{"compound": "ordered Cd0.5Hg0.5S0.5Te0.5", "space_group": "No. 25", "method": "r2SCAN", "a [Å]": 4.430, "length of lattice vector b [Å]": 4.435, "c-axis lattice parameter [Å]": 6.184, "ρ [g/cc]": 6.460, "mean nearest-neighbour distance [Å]": 2.649, "distance from cadmium to the closest atom in its first coordination shell [Å]": 2.584}